Simulation summary

Formula, System, Functional, Remark, Result
additional O atom in a-W36Si14N50, "in one cell, at the highest saddle of the easiest endless path, with nearby atoms Si 1.80, W 2.03, W 2.13 Å away", DFT (r2SCAN), a learned potential made the glass, Bader charge of O -1.34 e; rough partial volume of O 1.8 Å³; change in the cell's magnetic moment on adding O 0.27 μB; largest displacement of a host atom (one of N) 0.41 Å
amorphous SiO2 surface with OH at an areal density of 4.1 nm⁻², "surface O atom (bonded to 2 Si, and to Ti of the adsorbate; 0.8 Å below the adsorbate-free surface's top heavy atom) beside intact adsorbed Ti(OMe)4, surface coverage 0.69 nm⁻²", r²SCAN on r²SCAN+rVV10 geometries, "one small patch, and a learned potential made the glass; the surface is metastable, as it has a lower form", "Bader charge of O (ground state) -1.54 e; Bader charge of O (with the core hole, counting its charge) -0.90 e"